## ordered Mg0.5Zn0.5O (No. 65), at a pressure of 3 GPa
rigid-ion Morse (force field) results
atomic volume: 12.1 Å3/atom

## Al2CO (No. 122)
DFT (PBEsol) results
me*: 0.37 mₑ

## CuHg2InTe4 (No. 8)
vdW-DF results
atomic volume: 36.5 Å3/atom

## Sn3Si4 (R-3m)
optPBE-vdW results
remark: doubtful: it includes the strain energy of another functional's geometry
enthalpy of formation: 0.16 eV atom⁻¹

## In3BSbAs3 (Amm2)
PET-OMat-S (machine-learned potential) results
bulk modulus B0: 54 GPa

## Ba2Sb2O7 (No. 74)
hybrid DFT (HSE06) results
computed band gap: 2.93 eV

## InGaAlP3 (P3m1)
DFT (PBEsol) results
me*: 0.13 mₑ

## RbAgF2 (No. 166)
DFT (r2SCAN) results
remark: without LO-TO splitting
top zone-centre optical mode: 477 cm^-1

## cubic CaSiO3 perovskite (No. 221), +2% strain applied along the [001] axis
DFT (r2SCAN) results
static dielectric constant: 22.1
experimental value: unstrained CaSiO3 (wollastonite, P-1): static permittivity = 6.2

## CrAs2 (No. 12), +4.5% strain applied along the [001] axis
DFT (r2SCAN) results
atomic volume: 15.5 Å3/atom

## Mn2PtSn (No. 216)
hybrid DFT (HSE06) results
remark: not the ground state
atomic volume: 17.5 Å3/atom

## Rb2Zn2OSeS (Cm)
MACE-MPA-0 (machine-learned potential) results
enthalpy of formation: -1.16 eV atom⁻¹